| Crystal | Symmetry | Theory | Enthalpy of formation [eV per atom] | experiment |
|---|---|---|---|---|
| rock-salt BaO | Fm-3m | r2SCANh | -2.76 | formation enthalpy -558.1 kJ/mol (cubic, 293 K) |